Formula; Symmetry; Method; Result
CdMn7O12; Im-3; r2SCAN+U; "single-axis rms displacement u_rms (Cd, 298 K) 0.114 Å; single-axis rms displacement u_rms (Mn, 298 K) 0.075 Å; single-axis rms displacement u_rms (O, 298 K) 0.096 Å"
BaPtV₂O₈; No. 147; r²SCAN; "single-axis rms displacement u_rms (Ba, 298 K) 0.111 Å; single-axis rms displacement u_rms (Pt, 298 K) 0.069 Å; single-axis rms displacement u_rms (V, 298 K) 0.077 Å; single-axis rms displacement u_rms (O, 298 K) 0.107 Å"
CaCuP; No. 194; r²SCAN; "single-axis rms displacement u_rms (Ca, 298 K) 0.087 Å; single-axis rms displacement u_rms (Cu, 298 K) 0.087 Å; single-axis rms displacement u_rms (P, 298 K) 0.082 Å"
Zn₃Al₂S₆; No. 146; r²SCAN; "single-axis rms displacement u_rms (Zn, 298 K) 0.108 Å; single-axis rms displacement u_rms (Al, 298 K) 0.095 Å; single-axis rms displacement u_rms (S, 298 K) 0.097 Å"
Cr₂SiO₄; No. 70; r2SCAN+U; "single-axis rms displacement u_rms (Cr, 298 K) 0.078 Å; single-axis rms displacement u_rms (Si, 298 K) 0.062 Å; single-axis rms displacement u_rms (O, 298 K) 0.083 Å"
NiPtF₆; No. 148; r2SCAN+U; "single-axis rms displacement u_rms (Ni, 298 K) 0.082 Å; single-axis rms displacement u_rms (Pt, 298 K) 0.074 Å; single-axis rms displacement u_rms (F, 298 K) 0.106 Å"
RbBF₄; No. 62; r²SCAN; "single-axis rms displacement u_rms (Rb, 298 K) 0.166 Å; single-axis rms displacement u_rms (B, 298 K) 0.165 Å; single-axis rms displacement u_rms (F, 298 K) 0.217 Å"
TlCu(CO₃)(OH); No. 176; r2SCAN+rVV10; "single-axis rms displacement u_rms (Tl, 298 K) 0.142 Å; single-axis rms displacement u_rms (Cu, 298 K) 0.112 Å; single-axis rms displacement u_rms (H, 298 K) 0.199 Å; single-axis rms displacement u_rms (C, 298 K) 0.107 Å; single-axis rms displacement u_rms (O, 298 K) 0.131 Å"
TiAu₄; No. 87; r²SCAN; "single-axis rms displacement u_rms (Ti, 298 K) 0.080 Å; single-axis rms displacement u_rms (Au, 298 K) 0.084 Å"
SrCo2Fe(PO4)3; Imma; r2SCAN+U; "single-axis rms displacement u_rms (Sr, 298 K) 0.091 Å; single-axis rms displacement u_rms (Co, 298 K) 0.075 Å; single-axis rms displacement u_rms (Fe, 298 K) 0.066 Å; single-axis rms displacement u_rms (P, 298 K) 0.064 Å; single-axis rms displacement u_rms (O, 298 K) 0.083 Å"
delafossite AgAlO₂; No. 166; r²SCAN; "single-axis rms displacement u_rms (Ag, 298 K) 0.076 Å; single-axis rms displacement u_rms (Al, 298 K) 0.061 Å; single-axis rms displacement u_rms (O, 298 K) 0.066 Å"
Ba₃Co₂RuO₉; No. 8; r2SCAN+U; "single-axis rms displacement u_rms (Ba, 298 K) 0.085 Å; single-axis rms displacement u_rms (Co, 298 K) 0.061 Å; single-axis rms displacement u_rms (Ru, 298 K) 0.059 Å; single-axis rms displacement u_rms (O, 298 K) 0.087 Å"
YIrGe₂; No. 71; r²SCAN; "single-axis rms displacement u_rms (Y, 298 K) 0.081 Å; single-axis rms displacement u_rms (Ir, 298 K) 0.065 Å; single-axis rms displacement u_rms (Ge, 298 K) 0.079 Å"
SrAu₂; No. 74; r²SCAN; "single-axis rms displacement u_rms (Sr, 298 K) 0.112 Å; single-axis rms displacement u_rms (Au, 298 K) 0.124 Å"
SrCaAl4O8; Imm2; r²SCAN; "single-axis rms displacement u_rms (Sr, 298 K) 0.104 Å; single-axis rms displacement u_rms (Ca, 298 K) 0.083 Å; single-axis rms displacement u_rms (Al, 298 K) 0.071 Å; single-axis rms displacement u_rms (O, 298 K) 0.094 Å"
CoGe(BO₃)₂; No. 148; r2SCAN+U; "single-axis rms displacement u_rms (Co, 298 K) 0.065 Å; single-axis rms displacement u_rms (Ge, 298 K) 0.053 Å; single-axis rms displacement u_rms (B, 298 K) 0.063 Å; single-axis rms displacement u_rms (O, 298 K) 0.066 Å"
Ba2LaAg5S6; C2/m; r²SCAN; "single-axis rms displacement u_rms (Ag, 298 K) 0.147 Å; single-axis rms displacement u_rms (Ba, 298 K) 0.105 Å; single-axis rms displacement u_rms (La, 298 K) 0.090 Å; single-axis rms displacement u_rms (S, 298 K) 0.105 Å"
CrTiTaO6; P42nm; r2SCAN+U; "single-axis rms displacement u_rms (Cr, 298 K) 0.054 Å; single-axis rms displacement u_rms (Ti, 298 K) 0.077 Å; single-axis rms displacement u_rms (Ta, 298 K) 0.068 Å; single-axis rms displacement u_rms (O, 298 K) 0.069 Å"
Hf₅GaSb₃; No. 193; r²SCAN; "single-axis rms displacement u_rms (Hf, 298 K) 0.070 Å; single-axis rms displacement u_rms (Ga, 298 K) 0.071 Å; single-axis rms displacement u_rms (Sb, 298 K) 0.069 Å"
NaSr₄B₃N₆; No. 229; r²SCAN; "single-axis rms displacement u_rms (Na, 298 K) 0.091 Å; single-axis rms displacement u_rms (Sr, 298 K) 0.093 Å; single-axis rms displacement u_rms (B, 298 K) 0.085 Å; single-axis rms displacement u_rms (N, 298 K) 0.100 Å"
Ba3Cu2O5; Immm; r²SCAN; "single-axis rms displacement u_rms (Ba, 298 K) 0.080 Å; single-axis rms displacement u_rms (Cu, 298 K) 0.076 Å; single-axis rms displacement u_rms (O, 298 K) 0.094 Å"
BaSrCa₂Te₄; No. 10; r2SCAN+rVV10; "single-axis rms displacement u_rms (Ba, 298 K) 0.105 Å; single-axis rms displacement u_rms (Sr, 298 K) 0.111 Å; single-axis rms displacement u_rms (Ca, 298 K) 0.113 Å; single-axis rms displacement u_rms (Te, 298 K) 0.105 Å"
ZrS₂; No. 166; r2SCAN+rVV10; "single-axis rms displacement u_rms (Zr, 298 K) 0.111 Å; single-axis rms displacement u_rms (S, 298 K) 0.103 Å"
MgGaAlTe₂Se₂; No. 1; r2SCAN+rVV10; "single-axis rms displacement u_rms (Mg, 298 K) 0.128 Å; single-axis rms displacement u_rms (Ga, 298 K) 0.112 Å; single-axis rms displacement u_rms (Al, 298 K) 0.115 Å; single-axis rms displacement u_rms (Te, 298 K) 0.114 Å; single-axis rms displacement u_rms (Se, 298 K) 0.115 Å"